Simulation summary

formula  symmetry  case  method  remark  result
hexagonal Y<sub>5</sub>Ge<sub>3</sub>  P6<sub>3</sub>/mcm  gold atom occupying a germanium lattice site, 1-in-12 replacement  r2SCAN  -  lattice constant a 8.497 Å; lattice constant c 6.476 Å; mean distance from the doped site to its 11 nearest neighbours 3.235 Å; change in volume per atom 0.623 %
monoclinic Mo<sub>5</sub>V<sub>3</sub>N<sub>8</sub>  P2/m  neutral vanadium vacancy (site 1 of 2), relative to the pure elements, supercell of 32 atoms  PBEsol  -  defect formation energy 2.14 eV
ordered GeS<sub>0.5</sub>Se<sub>0.5</sub>  -  neutral antisite germanium on the selenium sublattice in a sheet, supercell of 32 atoms  r2SCAN  doubtful  work function 4.43 eV
hexagonal In<sub>3</sub>Ir<sub>2</sub>Sc<sub>3</sub>  P-62m  -  SCAN  -  density of states within about 0.4 eV of the Fermi level 0.581 states/eV per atom
cubic aluminum  P4<sub>1</sub>32  (001) surface, 6.9 Å thick film  HSE06  -  density of states within about 0.2 eV of the Fermi level 0.383 states/eV per atom
trigonal PtSn<sub>2</sub>TiSe<sub>8</sub>  P3m1  -  PBEsol+DMFT  -  largest lasting moment of a d shell in the paramagnet 0.075 μB; largest instantaneous moment of a d shell 1.444 μB
tetragonal Al<sub>5</sub>Cu<sub>3</sub>NiCo  P4mm  (110) surface, 8.2 Å thick film  HSE06  -  net moment 0.13 μB/atom
tetragonal PtVHf<sub>2</sub>  P4/mmm  (110) surface, 9.2 Å thick film  vdW-DF2  -  density of states within about 0.2 eV of the Fermi level 1.219 states/eV per atom; spin polarisation near the Fermi level -0.15 %; largest spin moment on one atom 1.573 μB
trigonal Mg<sub>2</sub>B  P-3m1  (11-20) surface, 6.3 Å thick film  HSE06  -  work function 3.66 eV
trigonal MgSr<sub>2</sub>S<sub>3</sub>  P-3m1  (10-10) surface, 10.5 Å thick film  PBEsol  -  electron affinity 2.97 eV
trigonal VW<sub>3</sub>S<sub>7</sub>Te  P3m1  neutral tungsten vacancy (site 3 of 3), supercell of 36 atoms  r2SCAN+D3(BJ)  -  density of states within about 0.4 eV of the Fermi level 0.162 states/eV per atom; spin polarisation near the Fermi level -32.87 %; net spin moment of the cell 2.998 μB; largest spin moment on one atom 0.898 μB
MnPd2O6  P-31m  sheet, 1 layer  PBEsol+SOC  -  calculated band gap 1.18 eV
monoclinic AlCsTe<sub>2</sub>  C2/c  (001) surface, 11.9 Å thick film  MS0  -  ionization energy 5.07 eV
orthorhombic Mg<sub>2</sub>SrBa<sub>3</sub>S<sub>4</sub>Br<sub>4</sub>  Amm2  -  r2SCAN  -  calculated band gap 2.98 eV
orthorhombic AlGa<sub>2</sub>InAs<sub>4</sub>  Pmm2  -  DD-r2SCANH  -  calculated widest gap near the Fermi level 1.391 eV; calculated gap between filled and empty levels 1.391 eV
hexagonal PdHfSi  P-62m  (10-10) surface, 13.2 Å thick film  HSE06  doubtful: it includes the strain energy of another functional's geometry  surface energy 2.04 J/m2
cubic AlZnIr<sub>2</sub>  Fm-3m  (110) surface, 6.3 Å thick film  LDA  doubtful: it includes the strain energy of another functional's geometry  surface energy 2.48 J/m2
Sc2BiSbTe6  Pm  sheet, 2 layers  PET-OMat-S+D3(BJ) (machine-learned potential)  -  cleavage energy 0.57 J/m2
1T-NbS2  P-3m1  Bi substituting for S, 1 in 18  LDA  doubtful: it includes the strain energy of another functional's geometry  substitution energy 1.95 eV
monoclinic AlCo<sub>3</sub>Si<sub>5</sub>  C2/c  (110) surface, 9.7 Å thick film  HSE06  -  work function 4.70 eV
tetragonal Cu<sub>2</sub>AuPd<sub>5</sub>  I4/mmm  neutral carbon interstitial, relative to the pure elements, supercell of 32 atoms  r2SCAN  -  defect formation energy 1.23 eV
orthorhombic ordered Ba<sub>0.5</sub>Ca<sub>0.5</sub>O  Pnma  yttrium atom occupying a barium lattice site, 1-in-8 replacement  BLYP  doubtful: the moment doesn't fit the electron count, so bands are partly filled on this k-mesh  net spin moment of the cell 0.778 μB; largest spin moment on one atom 0.138 μB
orthorhombic CuRu<sub>6</sub>Ta<sub>5</sub>  Immm  -  HSE06  doubtful: it includes the strain energy of another functional's geometry  energy of formation -0.52 eV/atom
orthorhombic ytterbium(II) bromide  Pbcn  lanthanum atom occupying an ytterbium lattice site, 1-in-8 replacement  PBEsol  doubtful: a missing or small moment may come from starting with too little spin, or none  calculated widest gap near the Fermi level 0.554 eV; calculated gap between filled and empty levels 0.000 eV